Simulation summary

Within rev-vdW-DF2, atomic F adlayer on Rh(100) (1.16 nm² cell) (remark: lies above a mixture of thinner and denser layers in rev-vdW-DF2) is found to have an average formation energy per adsorbed species at 16.3 per square nanometre, relative to F2 in the gas phase of -2.20 eV.